When orthorhombic strontium peroxide [Cmcm] is calculated with TPSS (remark: doubtful: it includes the strain energy of another functional's geometry), the energy relative to the C2/c phase is 28.29 meV atom⁻¹.